Compound  Space group  System  Theory  Result  expt.
triclinic Y3TaO7  P-1  300 K  DFT (r2SCAN)  lattice thermal conductivity κ_L 2.9 W m⁻¹ K⁻¹; κ_L (isotopically pure) 2.9 W m⁻¹ K⁻¹; lattice thermal conductivity at a grain size of 100 nm 2.2 W m⁻¹ K⁻¹; phononic thermal diffusivity 1.2 mm²/s; C_V/V 2.46 MJ/(m³ K); heat-capacity-weighted relative anharmonic linewidth (% of phonon frequency) 3.9  -
orthorhombic MgSiAsP  I212121  600 K  DFT (r2SCAN)  a-axis lattice thermal conductivity 7.8 W m⁻¹ K⁻¹; κ_L,b 8.5 W m⁻¹ K⁻¹; lattice part of the thermal conductivity along c 7.3 W m⁻¹ K⁻¹  -
Co3V2O8  Cmc21  at 300 K  r²SCAN+U  lattice thermal conductivity κ_L 6.8 W m⁻¹ K⁻¹; κ_L (isotopically pure) 6.8 W m⁻¹ K⁻¹; lattice thermal conductivity at a grain size of 100 nm 4.3 W m⁻¹ K⁻¹; phononic thermal diffusivity 2.4 mm²/s; C_V/V 2.82 MJ/(m³ K); heat-capacity-weighted relative anharmonic linewidth (% of phonon frequency) 2.1  -
monoclinic BaP3  P21/c  600 K  r²SCAN+rVV10  a-axis lattice thermal conductivity 0.97 W m⁻¹ K⁻¹; κ_L,b 0.80 W m⁻¹ K⁻¹; lattice part of the thermal conductivity along c 1.1 W m⁻¹ K⁻¹  -
tetragonal Sr3Cr2O6  I4/mmm  300 K  r²SCAN+U  lattice thermal conductivity κ_L 5.3 W m⁻¹ K⁻¹; κ_L (isotopically pure) 5.3 W m⁻¹ K⁻¹; lattice thermal conductivity at a grain size of 100 nm 4.0 W m⁻¹ K⁻¹; phononic thermal diffusivity 2.1 mm²/s; C_V/V 2.49 MJ/(m³ K); heat-capacity-weighted relative anharmonic linewidth (% of phonon frequency) 2.2  -
orthorhombic BaAuSF  Cmme  300 K  DFT (r2SCAN)  a-axis lattice thermal conductivity 3.0 W m⁻¹ K⁻¹; κ_L,b 2.7 W m⁻¹ K⁻¹; lattice part of the thermal conductivity along c 1.7 W m⁻¹ K⁻¹  -
Gd2SiO5  C2/c  at 300 K  DFT (r2SCAN)  lattice thermal conductivity κ_L 3.1 W m⁻¹ K⁻¹; κ_L (isotopically pure) 3.1 W m⁻¹ K⁻¹; lattice thermal conductivity at a grain size of 100 nm 2.2 W m⁻¹ K⁻¹; phononic thermal diffusivity 1.4 mm²/s; C_V/V 2.20 MJ/(m³ K); heat-capacity-weighted relative anharmonic linewidth (% of phonon frequency) 2.0  Gd2SiO5 (monoclinic, P21/c): thermal conductivity = 4.5 W/(m K) (single crystal, 303 K, undoped)
MnZrTe3  P21/m  at 300 K  r²SCAN+rVV10  lattice thermal conductivity κ_L 1.8 W m⁻¹ K⁻¹; κ_L (isotopically pure) 1.8 W m⁻¹ K⁻¹; lattice thermal conductivity at a grain size of 100 nm 1.3 W m⁻¹ K⁻¹; phononic thermal diffusivity 1.2 mm²/s; C_V/V 1.50 MJ/(m³ K); heat-capacity-weighted relative anharmonic linewidth (% of phonon frequency) 2.3  -